First-principles data

Within PBEsol, KAuTeSe2 [C2/c, No. 15] is found to have an average distance from the K site to its 9 nearest neighbors of 3.510 Å.